DFT results

Q: What does optB88-vdW on rev-vdW-DF2 geometries give for an ordered monolayer of the sulfonic acid C18H38O3S (R-SO3H → RSO3* + H*, R = octadecyl, H* on a surface anion) on bare rutile GeO2(110) (3.74 molecules per nm², 2 per cell) (remark: not checked against measurements; sensitive to the slab's thickness)?
A: The reaction energy per molecule (from the uncoated surface and the gas, negative if favourable) is -4.11 eV.

Q: What does optB88-vdW on rev-vdW-DF2 geometries give for an ordered monolayer of the phosphonic acid C11H25O4P (R-PO(OH)2 → RPO3H* + H*, R = 11-hydroxyundecyl, H* on a surface anion) on clean GaN(10-10) (packing density 3.04 molecules/nm², 1 per supercell) (remark: not checked against measurements; protons moved, so the layer isn't quite the equation's product)?
A: The reaction energy per molecule (from the uncoated surface and the gas, negative if favourable) is -6.57 eV.

Task: estimate the BEEF-vdW on rev-vdW-DF2 geometries result for an ordered monolayer of the carboxylic acid C7HF5O2 (R-COOH → RCOO* + ½ H2, R = pentafluorophenyl) on clean Cu(100) single-crystal surface (packing density 3.16 molecules/nm², 2 per supercell) (remark: not checked against measurements).
Answer: reaction energy per molecule (from the uncoated surface and the gas, negative if favourable) -1.07 eV and work function of the uncoated surface 4.73 eV

Task: estimate the optB88-vdW on rev-vdW-DF2 geometries result for an ordered monolayer of the silanetriol C10H7F17O3Si (O-H* + R-Si(OH)3 → O-Si(OH)2R* + H2O, R = 1H,1H,2H,2H-perfluorodecyl) on 4H-SiC(0001), with one OH on each top Si atom (packing density 3.49 molecules/nm², 2 per supercell) (remark: not checked against measurements; on the hexagonally stacked one of this polytype's two terraces; the silanes aren't cross-linked).
Answer: reaction energy per molecule (from the uncoated surface and the gas, negative if favourable) -1.66 eV

Task: estimate the BEEF-vdW on rev-vdW-DF2 geometries result for an ordered monolayer of the sulfonic acid C4H10O3S (R-SO3H → RSO3* + ½ H2, R = butyl) on clean Au(111) single-crystal surface (packing density 3.43 molecules/nm², 1 per supercell) (remark: not checked against measurements; without the herringbone reconstruction).
Answer: reaction energy per molecule (from the uncoated surface and the gas, negative if favourable) 0.04 eV and work function of the uncoated surface 5.35 eV

Q: What does optB88-vdW on rev-vdW-DF2 geometries give for an ordered monolayer of the carboxylic acid C12H24O3 (R-COOH → RCOO* + H*, R = 11-hydroxyundecyl, H* on a surface anion) on clean wurtzite ZnO(10-10) (packing density 4.47 molecules/nm², 3 per supercell) (remark: not checked against measurements)?
A: The reaction energy per molecule (from the uncoated surface and the gas, negative if favourable) is -3.41 eV.

Q: What does r2SCAN+rVV10 on rev-vdW-DF2 geometries give for an ordered monolayer of the thiol C11H25NS (R-SH → RS* + ½ H2, R = 11-aminoundecyl) on bare NiAl(110) (4.33 molecules per nm², 1 per cell) (remark: not checked against measurements)?
A: The reaction energy per molecule (from the uncoated surface and the gas, negative if favourable) is -2.20 eV and the work function of the uncoated surface is 4.90 eV.

Task: estimate the BEEF-vdW on rev-vdW-DF2 geometries result for an ordered monolayer of the phosphonic acid C6H6F9O3P (R-PO(OH)2 → RPO3H* + H*, R = 1H,1H,2H,2H-perfluorohexyl, H* on a surface anion) on clean (101) facet of anatase-phase TiO2 (packing density 2.58 molecules/nm², 1 per supercell) (remark: not checked against measurements).
Answer: reaction energy per molecule (from the uncoated surface and the gas, negative if favourable) -2.13 eV

Q: What does optB88-vdW on rev-vdW-DF2 geometries give for an ordered monolayer of the alcohol C8H18O (R-OH → RO* + H*, R = octyl, H* on a surface anion) on clean AlN(10-10) (packing density 4.32 molecules/nm², 2 per supercell) (remark: not checked against measurements)?
A: The reaction energy per molecule (from the uncoated surface and the gas, negative if favourable) is -4.08 eV.

Task: estimate the BEEF-vdW on rev-vdW-DF2 geometries result for an ordered monolayer of the amine C8H19N (R-NH2 → RNH2*, R = octyl) on uncoated beta-Mo2N(001) (packing density 5.54 molecules/nm², 1 per supercell) (remark: not checked against measurements; r2SCAN+rVV10's magnetism here may be an artefact; the uncoated surface has a lower, rebuilt form).
Answer: reaction energy per molecule (from the uncoated surface and the gas, negative if favourable) -1.07 eV

Task: estimate the r2SCAN+rVV10 on rev-vdW-DF2 geometries result for an ordered monolayer of the amine C4H11N (R-NH2 → RNH2*, R = butyl) on clean RuAl(110) (packing density 5.32 molecules/nm², 2 per supercell) (remark: not checked against measurements; r2SCAN+rVV10's magnetism here may be an artefact).
Answer: reaction energy per molecule (from the uncoated surface and the gas, negative if favourable) -1.24 eV and work function of the uncoated surface 4.81 eV

Task: estimate the rev-vdW-DF2 result for an ordered monolayer of the alkyne C12H5F17 (R-C≡CH → RCC* + ½ H2, R = 1H,1H,2H,2H-perfluorodecyl) on clean Ni(111) single-crystal surface (packing density 2.75 molecules/nm², 1 per supercell) (remark: not checked against measurements).
Answer: reaction energy per molecule (from the uncoated surface and the gas, negative if favourable) -2.60 eV, reaction energy per area (from the uncoated surface and the gas, negative if favourable) -7.2 eV/nm² and work function of the uncoated surface 5.36 eV

Task: estimate the BEEF-vdW on rev-vdW-DF2 geometries result for an ordered monolayer of the sulfonic acid C12H26O3S (R-SO3H → RSO3* + ½ H2, R = dodecyl) on clean Ir(111) single-crystal surface (packing density 5.24 molecules/nm², 1 per supercell) (remark: not checked against measurements; a thicker slab probably binds a little more strongly).
Answer: reaction energy per molecule (from the uncoated surface and the gas, negative if favourable) -0.92 eV

Q: What does r2SCAN+rVV10 on rev-vdW-DF2 geometries give for an ordered monolayer of the sulfonic acid C8H18O3S (R-SO3H → RSO3* + H*, R = octyl, H* on a surface anion) on uncoated beta-Ga2O3(010) (packing density 4.37 molecules/nm², 3 per supercell) (remark: not checked against measurements; the uncoated surface has a lower, rebuilt form)?
A: The reaction energy per molecule (from the uncoated surface and the gas, negative if favourable) is -3.63 eV.

Q: What does r2SCAN+rVV10 on rev-vdW-DF2 geometries give for an ordered monolayer of the sulfonic acid C4H10O3S (R-SO3H → RSO3* + H*, R = butyl, H* on a surface anion) on uncoated rutile-phase SnO2(110) (packing density 2.33 molecules/nm², 1 per supercell) (remark: not checked against measurements; sensitive to the slab's thickness)?
A: The reaction energy per molecule (from the uncoated surface and the gas, negative if favourable) is -3.74 eV.

Task: estimate the optB88-vdW on rev-vdW-DF2 geometries result for an ordered monolayer of the alcohol C4H10O (R-OH → RO* + ½ H2, R = butyl) on bare Pt(111) (3.75 molecules per nm², 1 per cell) (remark: not checked against measurements).
Answer: reaction energy per molecule (from the uncoated surface and the gas, negative if favourable) -0.08 eV